Simulation summary

PBEsol on rescaled r2SCAN geometries gives cleavage fracture along a (100) sheet of N_i defects in Mo (Im-3m, #229) (2.52 N per nm² or 1 per 4 primitive cells of the plane, neutral cell, cut between atomic planes 1.58 Å apart) (remark: not checked against measurements; may be of another magnetic state) a change in the relaxed work of separation per N atom (its segregation energy from the crystal to the new surface, negative if it embrittles) of -2.80 eV, a relative change in the relaxed work of separation (from the pure crystal's) of -16.2 % and a relaxed work of separation (both faces together) of 5.94 J/m².